crystal	space group	system	theory	remark	result
Hg4Ag4Pd intermetallic	I4/mmm	-	PBEsol	-	volume 18 Å³/atom
BaGaTaO5	C2/c	-	WC	-	computed widest gap near the Fermi level 3.372 eV; computed gap between filled and empty levels 3.372 eV
LaIrPdAs2	P4/nmm	Zr substituting for La, 1 in 8	PBEsol	-	density of states within about 0.4 eV of the Fermi level 0.422 states/eV per atom
BaSr8Ca4	-	(100) film, about 7 Å thick (on the ordered crystal's own axes), with Li for the outermost Ca	PBEsol	-	mean distance to the nearest neighbour 3.820 Å; height between the outermost atoms 6.020 Å; distance from a replaced site to the nearest atom of the rest of the film 3.553 Å
SbTe	P-3m1	titanium on the antimony site (site 3 of 3), 1 in every 18 substituted	r2SCAN	doubtful: the moment doesn't fit the electron count, so bands are partly filled on this k-mesh	net spin moment of the cell 0.556 μB; largest spin moment on one atom 0.127 μB
V2Mo13	P-1	(001) surface, 12.7 Å film	PET-OMAD-S (machine-learned potential)	-	surface energy 3.4 J/m2
Ti4FeRh	P4/mmm	-	PET-OMat-S (machine-learned potential)	without LO-TO splitting	highest zone-center phonon 348 cm-1
hafnium titanium bismuth antimonide (Hf2Ti2BiSb)	I4mm	(100)-oriented surface, film 7.9 angstroms in thickness	r2SCAN	-	work function 4.0 eV